First-principles data

Y4TiNi3O12 (space group P-1)
functional: PBE
average distance from Ni to its 6 nearest neighbors: 2.012 Å

Ir1 Ni1 Pt6 Si8 (space group Cm)
functional: r2SCAN
average distance from Ni to its 6 nearest neighbors: 2.436 Å
average distance from Ir to its 6 nearest neighbors: 2.449 Å